First-principles data

According to r2SCAN + a Boltzmann size-effect model, LaNi2Si (R-3m, no. 166) (single-crystalline, specularity parameter p = 0, average over crystal orientations) (remark: not checked against measurements; its bulk resistivity comes from a calculation that missed its lab check) has an electrical resistivity as a 5 nm thin film at 295 K of 39.6 μΩ cm, an electrical resistivity as a 10 nm thin film at 295 K of 31.5 μΩ cm, an electrical resistivity as a 20 nm thin film at 295 K of 27.3 μΩ cm and an electrical resistivity as a 50 nm thin film at 295 K of 24.8 μΩ cm.

At the transition-state theory on optB88-vdW//r2SCAN+rVV10 level, the reaction [C3H9O3Si]* + Hf(NMe2)4 → NMe2* + [C3H9O3Si]Hf(NMe2)3* (Hf(NMe2)4 = tetrakis(dimethylamido)hafnium) at a full inhibitor layer of trimethoxy(phenyl)silane (bound by SiPh(OMe)3 → SiC9H13O3* + ½ H2; 1.3 per nm²) on clean W(110) (supercell area 1.48 nm², p_gas = 10 Pa) (remark: not checked against measurements; from a constrained structure, not a true saddle; the product can fall back, so it assumes a further step that takes 1 s; with estimated vibrations) shows a log10(r_net / s⁻¹) per site at 150 °C, competing reactions neglected of -8.0, a log10(r_net / s⁻¹) per site at 250 °C, competing reactions neglected of -7.7 and a log10(r_net / s⁻¹) per site at 350 °C, competing reactions neglected of -7.9.

According to transition-state theory on ωB97M(2)//PBE0-D3(BJ), the gas-phase reaction Mo(NEt2)6 → Mo(NHEt)(NEt2)5 + C2H4 (remark: not checked against measurements; the program warned about an electronic state; a species has a lower, rearranged form) has a decadic logarithm of k∞ in s⁻¹ at a temperature of 200 °C of -16.7, a decadic logarithm of k∞ in s⁻¹ at a temperature of 300 °C of -11.4 and a decadic logarithm of k∞ in s⁻¹ at a temperature of 400 °C of -7.6.

At the HSE06 + Boltzmann transport with a constant mean free path level, D022 Al3Ti (at the r2SCAN equilibrium geometry) (remark: not checked against measurements) shows a transverse orbital magnetoresistance Δρ/ρ at Bλ = 100 T nm (averaged over three axes) of 0.51 %, a transverse orbital magnetoresistance Δρ/ρ at Bλ = 1000 T nm (averaged over three axes) of 22 %, a longitudinal Lorentz-force magnetoresistance Δρ/ρ0 (three-axis mean, B × mean free path = 100 T nm) of 0.20 % and a longitudinal Lorentz-force magnetoresistance Δρ/ρ0 (three-axis mean, B × mean free path = 1000 T nm) of 8.2 %.

According to DD-r2SCAN, interstitial Si in 4H-SiC (P63mc) (net spin 1 μB at charge +3 and 0 μB at charge +2) (remark: one charge is never the lowest (negative U); such values missed their lab check) has a vertical PL energy, conduction band electron captured by the defect at q = +3 of 2.08 eV, a vertical optical ionization energy, electron to the conduction band, initial charge state +2 of 2.84 eV, a vertical emission energy for radiative capture of a hole by the defect in charge state +2 of 0.66 eV and an E_abs for hole photoemission to the valence band from q = +3 (vertical) of 1.42 eV.

According to harmonic transition-state theory on RPBE//rev-vdW-DF2, Cl atom transfer from adsorbed SiHCl3 to the Si-terminated Mo3Si(110) surface, leaving SiHCl2* (remark: DFT didn't follow the whole path; the reactant is unbound in this method, so this means little) has a log10(kf/s⁻¹) at 200 °C of 11.1, a log10(kf/s⁻¹) at 300 °C of 11.3 and a log10(kf/s⁻¹) at 400 °C of 11.4.

At the r2SCAN level, stannite Cu2HgSnTe4 (at the r2SCAN equilibrium geometry) (remark: without dispersion, so weakly bound layers or chains may lie too far apart; its Fermi surface is small, so slight doping could change this greatly; it has a gap, or nearly one, in some functional, so may be no metal) shows a mean Fermi velocity vF of 3.48 ×10⁵ m/s.

At the transition-state theory on rev-vdW-DF2//r2SCAN+rVV10 level, the reaction MoCl4* + H2 → MoHCl3* + HCl on AlN(0001), with NH2 on three in four of the top Al atoms and NH3 on the rest, carrying the product of N-H* + MoCl5 → N-MoCl4* + HCl (1.00 nm² cell, gas at 10 Pa) (remark: not checked against measurements; the polar slab has an unscreened field; the precursor's own reaction is doubtful) shows an Arrhenius activation energy for reaction from the adsorbed state (250 °C) of 1.27 eV, a log10 of the rate constant from the adsorbed state in s⁻¹ at 250 °C of -2.0, a base-10 logarithm of the reverse rate coefficient in s⁻¹ at 250 °C of 6.4, an Arrhenius-form activation energy for release of the gaseous product from the surface at 250 °C of 0.37 eV, a log10 k in s⁻¹ for the product desorption step at 250 °C of 11.6 and a log10 of the fraction of impinging molecules that react at 250 °C of -14.9.

At the PBEsol on HSE06 geometries level, interstitial N in wurtzite GaN (P63mc) (charge 0, spin 1/2, about Cs symmetry) shows a net spin magnetization summed over all Ga sites of 0.10 electrons and a net spin magnetization summed over all N sites of 0.90 electrons.

According to LAK on r2SCAN geometries, a Ga atom (bonded to 4 O at 1.81 to 1.91 Å) (the lower in coupling of 2 such) in amorphous In-Ga-O with In:Ga = 3:1 (pristine structure from quench run 2) (remark: such values missed their lab check; a learned potential made the glass) has a ⁷¹Ga C_Q of 13.8 MHz.

According to r2SCAN with HSE06 band edges, Si(Al) in YAl3N4 (Cm, no. 8) (atomically ordered alloy, substitution at the 2a Wyckoff site, 4 neighbouring N atoms, average site–N distance 1.96 Å) (remark: a charge may not be stable; the host's gap may be too narrow; this method missed its lab check) has a (+/−) charge transition level above the VBM of 3.62 eV and a (+/−) charge transition level below the CBM of 0.09 eV.

According to r2SCAN+rVV10, Lu-doped wurtzite AlN with Lu on 8.33% of cation sites ((0001) thin film under +1% biaxial strain, one quasirandom Al44Lu4N48 supercell) has a CN_eff(Al) of 4.0, an average length of bonds to Al of 1.906 Å, a CN_eff(Lu) of 4.0, an average length of bonds to Lu of 2.149 Å, a CN_eff(N) of 3.9 and an average length of bonds to N of 1.914 Å.

According to r2SCAN on r2SCAN+rVV10 geometries, the reaction Si-O + H2O → Si-OH + H-O of one molecule with one Si-O bond in ZrSiO4 glass (lowest of all such bonds tested) (remark: the same calculation in r2SCAN+rVV10 missed its lab check on reaction energies; a learned potential made the glass; the search is unsure in glasses with a metal; the attacked bond doesn't fully break) has a ΔrE relative to the infinitely separated molecule and glass, negative if exoergic of -0.69 eV.

At the r2SCAN+rVV10 level, a supported Mo4 cluster on low-cristobalite SiO2(101) covered with OSiMe3 at 2.4 groups/nm² and OH at 2.4 groups/nm² (no reaction with the surface) (remark: this method missed its lab check; may include a change of the surface itself; an atom lies within the surface; rests on an intact structure that is metastable against reacting with the surface; the flat form may be barely stable, or a saddle; the flat form isn't level) shows an energy of the heaped or upright form less the flat-lying form of -0.56 eV.

According to B2GP-PLYP-D3(BJ)//ωB97X-D3(BJ), the AsH2 + Cl channel of gas-phase AsH2Cl dissociation (remark: not checked against measurements) has a bond dissociation energy at 0 K of 3.06 eV.

At the PBEsol level, P42/nmc tetragonal ZrO2 containing 3.12% aluminum and 3.12% tantalum on the metal sites (stress-free, Zr30AlTaO64 SQS supercell, one configuration) (remark: not checked against measurements) shows a smallest of the three pseudocubic lattice parameters of 5.058 Å, an intermediate pseudocubic lattice constant of 5.060 Å and a longest pseudocubic lattice parameter of 5.183 Å.